Task: estimate the B3LYP-D4/C-PCM with 12 explicit outer waters result for [NiI(H2O)5]⁺(aq) (six-coordinate octahedral, total spin 1).
Answer: mean bond length from Ni to I 2.859 Å, mean bond length from Ni to water 2.103 Å, number of hydrogen bonds donated to the outer waters 9 and number of hydrogen bonds accepted from the outer waters 5